## a-As30Se70 (at.%)
r2SCAN results
remark: a learned potential made the glass
zero-frequency dielectric constant: 9.50

## a-Ge44As8Te24Se24
r²SCAN with HSE06's shift results
remark: a learned potential made the glass; this method failed a lab check: Tauc gap, between like materials
calculated E_g (Tauc): 0.603 eV

## amorphous Ge34Te49Se17
r²SCAN with HSE06's shift results
remark: a learned potential made the glass
refractive index at 1550 nm: 3.909

## a-Ge16Sb34Se50
r²SCAN with HSE06's shift results
remark: a learned potential made the glass
refractive index at 1550 nm: 3.667